First-principles data

MgCrSi4O10 (#130) / DFT-HSE06 / formation energy -2.8 eV/atom
TiMoCo10 (R-3) / EAM (force field) (remark: without LO-TO splitting) / highest zone-center phonon frequency 330 cm-1
HfVSe2Te2 (#8) / DFT (LDA) (remark: doubtful: it includes the strain energy of another functional's geometry) / formation energy -0.7 eV/atom
Ti2NbCu12 (#87), external pressure of 10 GPa / DFT-PBEsol / volume 12 Å³/atom
NbMoCo (Cm), I4mm order / vdW-DF3-opt1 / computed band gap 0.0 eV
RuNi3Cu4 (#35) / MACE-MPA-0 (machine-learned potential) / shear modulus (Hill average) 66.06 GPa / Young's modulus (Hill average) 174.7 GPa / Poisson's ratio (Hill average) 0.322 / longitudinal speed of sound in a polycrystal 5.210 km/s / transverse speed of sound in a polycrystal 2.670 km/s / elastic Debye temperature 390.0 K
HfZrPt12In2 (I4/mmm), +3% biaxial strain in the (110) plane / DFT-HSE06 / computed band gap 0.0 eV
VWSe3Te (#12) / SOGGA (remark: doubtful: it includes the strain energy of another functional's geometry) / formation energy -0.4 eV/atom